DFT results

According to PET-OMAD-S (machine-learned potential), Sr2N [R-3m, rhombohedral] has a formation enthalpy of -0.64 eV per atom.
At the DFT (PBEsol) level, D019 Ti3Sn [P63/mmc] shows an atomic volume of 17.3 Å³/atom.
At the PBE+D3(BJ) level, ordered Sb2Se0.5Te2.5 [C2/m, monoclinic] shows an atomic volume of 30.6 Å³/atom.
At the DFT-LDA level, Cd3GaC [Pm-3m, cubic] shows an electronic density of states near the Fermi level (within about 0.2 eV) of 0.372 states/eV per atom, a GH of 13.68 GPa, an E_VRH of 38.86 GPa, a C11 of 100.3 GPa, a C12 of 71.58 GPa and a C44 of 13.26 GPa.
According to DFT (PBEsol), ordered InP0.5As0.5 [Pm, monoclinic] has a lattice constant a of 7.327 Å, a unit cell dimension b of 4.231 Å, a lattice constant c of 10.37 Å, a density of 5.200 g/cm3, an average distance from each atom to its closest neighbor of 2.574 Å and a β angle of the conventional unit cell of 90.02 °.
At the PBE+U level, Sr3FeIr2O9 [Cmcm, orthorhombic] shows an atomic volume of 12.9 Å³/atom.
At the vdW-DF2 level, a two-dimensional structure of GaSe (+0.75% in-plane biaxial strain) shows a lowest zone-centre optic mode frequency (negative when imaginary) of 53.90 cm⁻¹.
According to AM05, ordered Zn0.5Mg0.5O [P4/nmm, tetragonal] (remark: doubtful: it relaxed to a cell whose proportions differ from the given one's by over 8%) has an atomic volume of 13.0 Å³/atom.